Computed values

formula, symmetry, system, theory, volume [Å³ per atom]
Al3CuNiPt, Pmm2, at 7.5 GPa, DFT (PBEsol), 15.0
CuN2Na5, I4/mmm, at 6 GPa, MACE-MPA-0 (machine-learned potential), 20.3
Sc2Zn3Si, Fmmm, -, DFT (PBEsol), 16.3
GeO5Sr3, P-43m, -, HSE06 hybrid DFT, 16.6
Ag2CdSe2SiTe2, Fmm2, -, PET-OMat-S (machine-learned potential), 29.4
IrOs5, Amm2, -, PET-OMat-S (machine-learned potential), 14.4
W3MoCu2Co10, P4/mmm, -, r2SCAN meta-GGA, 11.6
Cd8Cu3Ir, Pm-3m, -, r2SCAN meta-GGA, 20.4
Cu6NbPS8, P-4m2, -, r2SCAN meta-GGA, 21.6
C3La2W2, C2/m, -, GAM, 17.4
HfMo2N4V, P3m1, -0.5% biaxial strain in the (0001) plane, r2SCAN meta-GGA, 10.0
CoFe5Pd4, Cmmm, -, SevenNet-l3i5 (machine-learned potential), 13.5